{"compound": "Ti3Ir2Pt", "space_group": "P4/mmm", "system": "(110) surface, 8.1 Å film", "method": "HSE06 hybrid DFT", "remark": "doubtful: it includes the strain energy of another functional's geometry", "surface energy γ [J m-2]": 2.32}
{"compound": "SnSrGeO5", "space_group": "#15", "system": "Pb replacing Sn (PbSn), site fraction 1/4", "method": "r2SCAN-L", "remark": "doubtful: it includes the strain energy of another functional's geometry", "substitution energy [eV]": 2.55}
{"compound": "Co2BaGe2", "space_group": "#139", "system": "(100)-oriented surface, 9.9 Å slab", "method": "DFT-LDA", "remark": "doubtful: it includes the strain energy of another functional's geometry", "surface energy γ [J m-2]": 1.53}
{"compound": "Ga5Mn2", "space_group": "#127", "system": "(100)-oriented surface, 13.0 Å slab", "method": "DFT-LDA", "D(E) averaged from about 0.2 eV below to about 0.2 eV above EF [states/eV per atom]": 0.479, "DOS spin polarization near EF [%]": -16.83, "largest single-site spin moment (m_max) [Bohr magnetons]": 2.691}
{"compound": "ZnCaSrN2", "space_group": "#107", "method": "r2SCAN+SOC", "remark": "doubtful", "mh* (harmonic average over directions) [m₀]": 0.836}
{"compound": "Sr5InGa5", "space_group": "P-6m2", "system": "La substituting for Sr (5-fold site), 1 in 15", "method": "OFR2", "remark": "doubtful: it includes the strain energy of another functional's geometry", "substitution energy [eV]": -0.49}
{"compound": "HfNb2VN4", "space_group": "P3m1", "system": "neutral Nb vacancy (site 1 of 2), 32-atom cell, from the pure elements", "method": "HSE06 hybrid DFT", "remark": "doubtful: it includes the strain energy of another functional's geometry", "E_form [eV]": 3.55}
{"compound": "TiSc4Sb5", "system": "(001) film, approx. thickness: 14 Å, orientation: {100} (parent cubic basis), substitution: Zr for outermost Sc", "method": "HSE06 hybrid DFT", "D(E) averaged from about 0.2 eV below to about 0.2 eV above EF [states/eV per atom]": 0.522}
{"compound": "Co3FeY2", "space_group": "#194", "system": "(10-10)-oriented surface, 8.8 Å slab", "method": "optPBE-vdW", "net magnetization [μB per atom]": 0.82}
{"compound": "Si3Ge", "space_group": "#42", "method": "Tersoff (force field)", "volume [Å³ per atom]": 21.9}
{"compound": "NbTaTi10", "space_group": "#12", "method": "vdW-DF2", "theoretical band gap Eg [eV]": 0.00}
{"compound": "manganese aluminum", "system": "(100) film, thickness t ≈ 8 Å (ordered-cell indices), Ga substitution at the outermost Al sites", "method": "optB86b-vdW+SOC", "D(E) averaged from about 0.2 eV below to about 0.2 eV above EF [states/eV per atom]": 0.709, "largest single-site spin moment (m_max) [Bohr magnetons]": 2.729, "magnitude of the largest atomic orbital magnetic moment [Bohr magnetons]": 0.023}